First-principles data

Formula & Symmetry & experiment & Functional & Result \\
\hline
Cu2AuVS4 & P-42m & - & HSE06 & theoretical minimum direct energy gap 2.00 eV \\
lanthanum(III) fluoride & R-3c & LaF3 (P-3c1): band gap = 9.7 eV & HSE06 & theoretical band gap 8.83 eV \\
Li2AgP & P63/mmc & - & HSE06 & E_form -0.55 eV/atom \\
NaLiHg2Cl6 & Pmc21 & - & r2SCAN+rVV10 & volume 24.0 Å³/atom \\
lithium iron orthosilicate & I-4 & - & r2SCAN+U & crystal density 3.22 g/cc \\
MoSbF8 & C2/m & - & r2SCAN+U & site magnetic moment (max.) 1.58 Bohr magnetons; saturation magnetisation μ_0M_s 0.00 T; energy change from FM to the most stable non-FM ordering -0.6 meV per magnetic atom \\
PbBi2O4Br2 & I4/mmm & - & r2SCAN+rVV10 & total magnetic moment per atom 0.00 μB/atom \\
La4BiO4Br & C2/c & - & r²SCAN & E_form -3.05 eV/atom \\
CmBO3 & P-1 & - & HSE06 & theoretical minimum direct energy gap 5.70 eV \\
Na3Mn2AuO6 & C2/m & - & r2SCAN+U+rVV10 & site magnetic moment (max.) 3.28 Bohr magnetons; saturation magnetisation μ_0M_s 0.00 T; energy change from FM to the most stable non-FM ordering -28 meV per magnetic atom \\
rock-salt calcium monosulfide & - & smallest direct gap = 5.3 eV, density = 2.59 g/cm³ (cubic, 298 K) & HSE06 & theoretical minimum direct energy gap 4.32 eV; crystal density 2.59 g/cc; ΔE vs. competing phases -379 meV per atom \\
Th2FeOs3 & P63/mmc & - & r²SCAN & crystal density 16.13 g/cc; crystal binding energy relative to isolated atoms 7.00 eV/atom; electronic DOS g(EF) 1.058 per eV per atom \\